indium gallium zinc oxide (ZnInGaO4) [R3m, no. 160], Ca(Ga), ordered host, 1×10²⁰ defects per cm³ in charge state -1, excluding free-carrier scattering by PBEsol (partly with r2SCAN force constants) + T-matrix and Boltzmann transport (remark: the same calculation in r2SCAN missed its lab check on dopants that give free carriers; the defect's scattering is probably a little low; the real, disordered material conducts heat much less well) → phonon thermal conductivity parallel to the c-axis at T = 300 K 15.4 W/mK